First-principles data

Within SevenNet-0 (machine-learned potential), the (10-10) 4H-SiC surface (space group P6₃mc, No. 186) (10.7 Å thick hydrogen-passivated film) is found to have a surface energy relative to the bulk and H2 molecules of -0.163 J/m².

the (1 1 0) Ge-I surface (10.1 Å thick hydrogen-passivated film) was studied in DFT (PBEsol), where its surface energy relative to the bulk and H2 molecules equals 0.375 J/m².

Within r2SCAN meta-GGA, the (1 1 0) zinc-blende Si₀.₅Ge₀.₅ surface (space group F-43m, No. 216) (9.9 Å thick hydrogen-passivated film) is found to have a surface energy relative to the bulk and H2 molecules of 0.236 J/m².

A (1 1 1) slab of diamond (C) (8.2 Å thick hydrogen-passivated film) was studied in DFT (PBEsol), where its surface energy relative to the bulk and H2 molecules equals -0.945 J/m².

the (1 1 1) diamond cubic Si surface (space group Fd-3m, No. 227) (12.6 Å thick hydrogen-passivated film) was studied in TPSS (remark: doubtful: it includes the strain energy of another functional's geometry), where its surface energy relative to the bulk and H2 molecules equals 0.034 J/m².

The (100) surface of SnSi2Ge3 (space group Pmn21) (6.2 Å film, hydrogen-capped) was studied in DFT (PBE), where its surface energy relative to the bulk and H2 molecules equals 0.250 J/m².

the (0 1 0) ordered Sn₀.₅Ge₀.₅ surface (space group Imm2, No. 44) (6.6 Å thick hydrogen-passivated film) was studied in DFT (PBE), where its surface energy relative to the bulk and H2 molecules equals 0.397 J/m².

the (0001) hexagonal diamond Sn surface (3.8 Å thick hydrogen-passivated film) was studied in r2SCAN meta-GGA, where its surface energy relative to the bulk and H2 molecules equals 0.361 J/m².

Within SevenNet-l3i5 (machine-learned potential), the (0 1 0) Ge3 Si1 Sn2 surface (space group Cm, No. 8) (6.3 Å thick hydrogen-passivated film) is found to have a surface energy relative to the bulk and H2 molecules of 0.540 J/m².

Within PET-OMat-S (machine-learned potential), the (11-20) surface of Ge3Si (space group R3m) (7.9 Å film, hydrogen-capped) is found to have a surface energy relative to the bulk and H2 molecules of 0.202 J/m².

Within DFT-LDA, the (110) surface of SnSi3 (space group C2/m) (11.6 Å film, hydrogen-capped) (remark: doubtful: it includes the strain energy of another functional's geometry) is found to have a surface energy relative to the bulk and H2 molecules of 0.205 J/m².